FeB-type YPt [Pnma], (010) surface, 4.5 Å film / DFT (PBEsol) / work function Φ: 3.56 eV